Within HSE06 + one-dimensional multiphonon theory, interstitial N in zinc-blende GaAs (space group F-43m) (net spin 0 μB at charge +1 and 1 μB at charge 0, in a metastable form at charge +1) (remark: such values missed their lab check badly, and real capture can be far faster) is found to have a direct multiphonon capture cross-section at 300 K (hole capture at charge 0) of 2.5e-15 cm², a direct multiphonon capture cross-section at 150 K (hole capture at charge 0) of 3e-15 cm², a direct multiphonon capture cross-section at 450 K (hole capture at charge 0) of 2.1e-15 cm², a direct multiphonon capture coefficient at 300 K (hole capture at charge 0) of 3.9e-08 cm³/s and an activation energy of the capture cross-section near 300 K (hole capture at charge 0) of -0.01 eV.
An ordered monolayer of the silanetriol C8H20O3Si (O-H* + R-Si(OH)3 → O-Si(OH)2R* + H2O, R = octyl) on hydroxylated monoclinic-phase HfO2 (001), bridging OH density 7.6 per nm² (3.79 molecules per nm², 1 per cell) was studied in BEEF-vdW on rev-vdW-DF2 geometries (remark: this kind of calculation missed its lab check; such changes were mostly too negative; the silanes aren't cross-linked), where its change in work function on coating (the step in the vacuum level, with no band bending) equals -0.57 eV.
Within LAK on r2SCAN geometries, an O atom (bonded to 2 Ga and 1 Zn; 2.77 Å from the defect) at interstitial H (charge -1; as a hydroxyl; nearest metals Zn at 2.4 Å, Zn at 2.4 Å, Ga at 2.6 Å, In at 2.7 Å and Ga at 3.0 Å) in amorphous In-Ga-Zn-O (In:Ga:Zn = 1:3:6) (remark: such values missed their lab check; a learned potential made the glass; metals trap two of the electrons, and in HSE06 such forms are almost never as stable as charge +1; includes a lasting rearrangement of the glass) is found to have a quadrupole coupling C_Q of ¹⁷O of 5.07 MHz.
Within PBEsol + Kubo-Greenwood, a random distribution of Mg on the Mo sublattice of cubic Mo (space group Im-3m) (6.0 per 100 lattice sites, atoms at rest, averaged over directions) is found to have a residual resistivity of 32.7 μΩ cm and a residual resistivity per defect concentration of 5.5 μΩ cm per % of sites.
The reaction H2O(g) → O(surface) + H2(g) on bare Rh(111) following oxygen adsorption, 12.1 × 10¹⁴ cm⁻² O added (0.75 nm² cell) was studied in r2SCAN+rVV10 (remark: this method missed its lab check; a rebuilt layer, which a real surface needn't reach; r2SCAN+rVV10's magnetism here may be an artefact), where its mean reaction energy (from zero up to this coverage) equals 0.72 eV.
A surface O atom (bonded to H and 2 Al, and to Al of the adsorbate; donating 2 H bonds to O; 0.2 Å above the adsorbate-free surface's top heavy atom) beside intact adsorbed Al2Me6 on hydroxylated α-Al2O3(0001), with 15.3 bridging OH per nm² (coverage 0.73 per nm²) was studied in r2SCAN ΔSCF on r2SCAN+rVV10 geometries (remark: its lab check passed, but had no case like this; partly dissociated, with a bond stretched by over 18%), where its core-level O 1s binding energy (from the vacuum level of the adsorbate-free surface, calibrated to one measured line) equals 536.50 eV, its core-level O 1s binding-energy shift (relative to the substrate's own line) equals 2.26 eV, its initial-state part of the O 1s shift (relative to the substrate's own line) equals 1.84 eV and its final-state (screening) part of the O 1s shift (relative to the substrate's own line) equals 0.42 eV.
Within PBEsol on r2SCAN+rVV10 geometries, an orthorhombic (Pca2_1) Hf0.5Zr0.5O2(001) ferroelectric capacitor with Ti-terminated TiN(111) electrodes at zero bias (8 cation planes thick, ordered alloy, rock-salt TiN strained to fit the film, abrupt single-domain model, polarization counted from cubic fluorite, with Ta in place of the metal of the electrode's first plane at its top interface, polarized toward the top interface) (remark: not checked against measurements) is found to have an out-of-plane electric field in the film (negative if it opposes the polarization) of 1.9 MV/cm.
Within G0W0@ωB97X-D3(BJ)//ωB97X-D3(BJ), gaseous TaCl4(NSi2H6) (name: tetrachloro(disilylamido)tantalum) (remark: not checked against measurements) is found to have a binding energy of occupied level 1 (counted from the highest, with levels of like energy grouped) of 10.9 eV, a binding energy of occupied level 2 (counted from the highest, with levels of like energy grouped) of 10.9 eV, a binding energy of occupied level 3 (counted from the highest, with levels of like energy grouped) of 11.5 eV, a binding energy of occupied level 4 (counted from the highest, with levels of like energy grouped) of 12.2 eV, a binding energy of occupied level 5 (counted from the highest, with levels of like energy grouped) of 12.3 eV and a binding energy of occupied level 6 (counted from the highest, with levels of like energy grouped) of 12.8 eV.
A random distribution of In on the Ru sublattice of hexagonal Ru (space group P63/mmc) (3.1 per 100 lattice sites) was studied in PBEsol, where its density of states at the Fermi level equals 0.82 states/(eV atom).
Within DD-PBE0 on HSE06 geometries, interstitial Ir in beta-Si3N4 (charge -2, spin 1/2, about C3h symmetry, nucleus: N with 3 Si at 1.73 to 1.75 Å, 5.42 Å from the atom with the most spin, mean of 6 alike) (remark: this charge is never the stable one) is found to have an isotropic ¹⁴N hyperfine coupling a of 0.80 MHz, an axial ¹⁴N hyperfine coupling b (A∥ = a + 2b) of 0.10 MHz, a quadrupole coupling eQVzz/h of ¹⁴N of -2.45 MHz and a net spin on the atom (in its Voronoi cell) of 0.002 electrons.
Within LDA, a (101)-oriented TiO2/SnO2 superlattice in the rutile structure (1 and 3 cation planes in turn, stress-free, space group Pc, the ideal rutile cell's axes, single domain at 0 K and fixed strain) (remark: the same calculation in r2SCAN+rVV10 missed its lab check; undoped rutile TiO2 comes out much too soft) is found to have a lowest principal static permittivity of 14.7, a middle principal static permittivity of 28.0 and a highest principal static permittivity of 34.3.
Within transition-state theory on RPBE with r2SCAN+rVV10's prefactor, isolated Pt(ads) on biaxially strained Au(111) (ε = −3%, compressive) (remark: not checked against measurements) is found to have a rate per path of hopping in the easiest direction (25 °C) of 8.9e+10 s⁻¹.
the transition state of the gas-phase protolysis WH(O)F3 + H2 → WH2(O)F2 + HF (singlet path) was studied in ωB97X-V, where its magnitude of the imaginary frequency equals 1005 cm-1, its W-H distance (additional bond between the two reactants) equals 1.99 Å, its W-H Mayer bond order (additional bond between the two reactants) equals 0.21 and its total Hirshfeld charge on the first reactant's atoms equals -0.09 e.
Within DD-PBE0 on HSE06 geometries, the Hf–H complex (Hf_Y–H_i) in cubic Y2O3 (space group Ia-3) (charge +1, spin 1/2, on the Y site with 6 O at a mean 2.28 Å, about C1 symmetry, nucleus: Hf with 6 O at 2.11 to 2.12 Å, part of the defect, 4.42 Å from the atom with the most spin) (remark: this charge is never the stable one; the isotropic part lacks core polarization) is found to have an isotropic ¹⁷⁷Hf hyperfine coupling a of 5.16 MHz and an axial ¹⁷⁷Hf hyperfine coupling b (A∥ = a + 2b) of 0.56 MHz.
CO adsorbed on zinc-blende ZnS(110), with one H2S for each top Zn, a third of them split into SH and H (coverage 0.82 per nm², intact) was studied in r2SCAN+rVV10 (remark: not checked against measurements; the surface is metastable, as it has a lower form), where its adsorption energy (negative if bound) equals -0.19 eV.
Substitutional Cu on the Zn site in orthorhombic ZnMgO2 (space group Pmc21) (an ordered alloy, with the pure elements as reservoirs) was studied in HSE06 (remark: not checked against measurements), where its formation energy with Fermi level in mid gap equals 2.32 eV, its most stable charge with Fermi level in mid gap equals 0.00 e, its formation energy with Fermi level at valence band top (charge +1) equals 1.70 eV, its formation energy with Fermi level at valence band top (charge 0) equals 2.32 eV and its formation energy with Fermi level at valence band top (charge -1) equals 5.71 eV.